First-principles data

[SevenNet-l3i5 (machine-learned potential)] In5GaPSbAs4 (Cm, no. 8): formation energy = -0.22 eV atom⁻¹
[PBE] Mg2CdZnO4 (P3m1, no. 156): formation energy = -1.91 eV atom⁻¹